First-principles data

When Ga4Re3MnSi4 in #107 (-1.5% [110] uniaxial strain) is calculated with PBEsol+DMFT, the max. long-lived d moment (PM state) is 0.114 Bohr magnetons, the largest unscreened (instantaneous) d-shell local moment is 1.757 Bohr magnetons and the quasiparticle mass enhancement is 1.087. When CrAl2N3 in #12 is calculated with PBEsol+DMFT, the max. long-lived d moment (PM state) is 2.812 Bohr magnetons and the largest unscreened (instantaneous) d-shell local moment is 3.023 Bohr magnetons. We ran PBEsol+DMFT on Sr2TiNbO6 in I4/m and found that its max. long-lived d moment (PM state) is 0.137 Bohr magnetons, its largest unscreened (instantaneous) d-shell local moment is 1.432 Bohr magnetons and its quasiparticle mass enhancement is 1.230. We ran PBEsol+DMFT on VHfSe2Te2 in #187 (at the lattice parameters of HfMoSe2Te2) and found that its max. long-lived d moment (PM state) is 0.924 Bohr magnetons, its largest unscreened (instantaneous) d-shell local moment is 2.019 Bohr magnetons and its quasiparticle mass enhancement is 1.667. We ran PBEsol+DMFT on SnCuF6 in #2 and found that its max. long-lived d moment (PM state) is 0.970 Bohr magnetons and its largest unscreened (instantaneous) d-shell local moment is 0.988 Bohr magnetons. When FeCaOS in #4 (under biaxial strain of +2.4% in the (100) plane, other dimensions fixed) is calculated with PBEsol+DMFT, the max. long-lived d moment (PM state) is 3.805 Bohr magnetons and the largest unscreened (instantaneous) d-shell local moment is 3.833 Bohr magnetons. We ran PBEsol+DMFT on vanadium ditelluride in #160 and found that its max. long-lived d moment (PM state) is 0.794 Bohr magnetons, its largest unscreened (instantaneous) d-shell local moment is 2.017 Bohr magnetons and its quasiparticle mass enhancement is 1.812. We ran PBEsol+DMFT on NiMnO2 in #65 and found that its max. long-lived d moment (PM state) is 4.790 Bohr magnetons and its largest unscreened (instantaneous) d-shell local moment is 4.810 Bohr magnetons. We ran PBEsol+DMFT on Ta2Ti2CN3 in P3m1 (on the lattice of Ta2W2CN3) and found that its max. long-lived d moment (PM state) is 0.249 Bohr magnetons, its largest unscreened (instantaneous) d-shell local moment is 1.444 Bohr magnetons and its quasiparticle mass enhancement is 1.218. We ran PBEsol+DMFT on Ta2V3Re in R-3m and found that its max. long-lived d moment (PM state) is 0.000 Bohr magnetons, its largest unscreened (instantaneous) d-shell local moment is 1.832 Bohr magnetons and its quasiparticle mass enhancement is 1.145. When VWTa2C4 in #38 is calculated with PBEsol+DMFT, the max. long-lived d moment (PM state) is 0.246 Bohr magnetons, the largest unscreened (instantaneous) d-shell local moment is 1.756 Bohr magnetons and the quasiparticle mass enhancement is 1.094. We ran PBEsol+DMFT on VMg3O4 in #13 (under biaxial strain of -3.6% in the (100) plane, other dimensions fixed) and found that its max. long-lived d moment (PM state) is 2.883 Bohr magnetons and its largest unscreened (instantaneous) d-shell local moment is 2.968 Bohr magnetons. When Zn4Fe2Mn in #166 is calculated with PBEsol+DMFT, the max. long-lived d moment (PM state) is 3.049 Bohr magnetons and the largest unscreened (instantaneous) d-shell local moment is 3.311 Bohr magnetons. When Pd2Ta5 in #139 is calculated with PBEsol+DMFT, the max. long-lived d moment (PM state) is 0.019 Bohr magnetons, the largest unscreened (instantaneous) d-shell local moment is 0.804 Bohr magnetons and the quasiparticle mass enhancement is 1.004. We ran PBEsol+DMFT on NiZnLa2Sb2 in #187 and found that its max. long-lived d moment (PM state) is 0.091 Bohr magnetons, its largest unscreened (instantaneous) d-shell local moment is 0.972 Bohr magnetons and its quasiparticle mass enhancement is 1.118. When CaRu2GeP in Fmm2 is calculated with PBEsol+DMFT, the max. long-lived d moment (PM state) is 0.080 Bohr magnetons, the largest unscreened (instantaneous) d-shell local moment is 1.419 Bohr magnetons and the quasiparticle mass enhancement is 1.105.